Q: What does HSE06 give for the (100) surface of TaIr2Cu (I4/mmm) (7.9 Å film)?
A: The work function Φ is 4.72 eV.